Calculated properties

We ran r2SCAN+rVV10 on K2YScSe4 in R-3m, #166 and found that its mass per unit volume is 4.04 g cm⁻³, its energy above the lowest-energy combination of other phases is 10 meV per atom and its energy of cohesion is 4.62 eV per atom. When PdCuSn in P4/nmm is calculated with DFT (r2SCAN), the net magnetic moment μ is 0.00 μ_B/atom. When CoFeO3 in R3c, #161 is calculated with r2SCAN+U, the mass per unit volume is 5.78 g cm⁻³ and the energy above the lowest-energy combination of other phases is 62 meV per atom. When LuAsS in Pnma, #62 is calculated with DFT (r2SCAN), the net magnetic moment μ is 0.00 μ_B/atom. We ran r2SCAN+rVV10 on LiAsF6 in R-3, #148 and found that its net magnetic moment μ is 0.00 μ_B/atom. When Tl2HgSb2Te5 in R3m, #160 (start: r²SCAN) is calculated with G0W0 from r2SCAN, the smallest vertical quasi-particle gap at the G₀W₀ level with an r²SCAN reference is 0.89 eV and the r2SCAN-based G0W0 direct–fundamental gap difference is 0.03 eV. We ran DFT (r2SCAN) on CoIr3Be3 in R-3, #148 and found that its mass per unit volume is 14.35 g cm⁻³, its energy above the lowest-energy combination of other phases is 67 meV per atom, its energy of cohesion is 5.79 eV per atom and its density of states at the Fermi energy is 0.46 per eV per atom. When Li2V5F12 in P2 is calculated with DFT (PBE), the net magnetic moment μ is 0.47 μ_B/atom. When NaCoFeO4 in Pc, #7 is calculated with r2SCAN+U, the highest magnetic moment on any atom is 1.89 Bohr magnetons, the Js is 0.00 T and the lowest energy among non-FM spin configurations, referenced to FM is -6 meV per magnetic atom. When NiNb2N2 in I4/mmm, #139 is calculated with DFT (r2SCAN), the compression modulus is 292 GPa. We ran DFT (r2SCAN) on TaCo2Ir in P4/mmm and found that its mass per unit volume is 15.67 g cm⁻³, its energy above the lowest-energy combination of other phases is 11 meV per atom, its energy of cohesion is 6.45 eV per atom and its density of states at the Fermi energy is 0.56 per eV per atom. We ran r2SCAN+rVV10 on LiHo(CN2)2 in C2/c, #15 and found that its mean atomic volume is 12.0 Å³ per atom.